Calculated properties

When NbHfCN (space group R3m) (uniaxial strain ε = +3% along [11̄00]) is calculated with r2SCAN, the lattice constant a is 3.250 Å, the lattice constant c is 15.57 Å, the density is 10.59 g/cm³, the mean distance to the nearest neighbour is 2.242 Å, the shortest distance from N to its first shell of neighbours is 2.268 Å and the longest distance from N to its first shell of neighbours is 2.330 Å.

When FeNbSb (space group F4̄3m) is calculated with r2SCAN, the energy of formation is -0.3 eV per atom.